Computed values

Calculations on the Σ5 (210) symmetric tilt grain boundary about the [001] axis in L12 Al3Sc, with Mn substituting for Sc (2.68 solute atoms per nm²) with PBEsol yield a magnetic moment at the Mn solute site of 2.79 Bohr magnetons.
Calculations on Mn-doped Σ5 (210)[001] symmetric tilt grain boundary in fcc Rh (substituting for Rh, 3.1 solute atoms per nm²) with LDA yield a magnetic moment at the Mn solute site of 3.52 Bohr magnetons.
Calculations on Mn at the Σ5 (210)[001] symmetric tilt grain boundary in fcc Ir (substituting for Ir, 6.05 solute atoms per nm²) with LDA yield a magnetic moment at the Mn solute site of 3.52 Bohr magnetons.
With LDA, we obtain for Mn substituting for Ru at the Σ3 (111)[1-10] symmetric tilt grain boundary in CsCl-type RuAl (3.24 solute atoms per nm²) a magnetic moment at the Mn solute site of 2.19 Bohr magnetons.
Calculations on the Mn-decorated (10-13)[1-210] symmetric tilt grain boundary in hcp Ru (substituting for Ru, 2.25 solute atoms per nm²) with LDA yield a magnetic moment at the Mn solute site of 1.91 Bohr magnetons.
Calculations on Mn at the Σ11 (113)[1-10] symmetric tilt grain boundary in fcc Cu (substituting for Cu, 1.18 solute atoms per nm²) with PBEsol yield a magnetic moment at the Mn solute site of 3.63 Bohr magnetons.